Simulation summary

CdMn2O4 (cadmium manganese oxide) (Imma, No. 74) | GGA-PBEsol | energy of formation -1.39 eV/atom
Cs2Rb2KCuSb2 (R-3m, No. 166) | DFT-LDA (remark: doubtful: it includes the strain energy of another functional's geometry) | energy of formation -0.41 eV/atom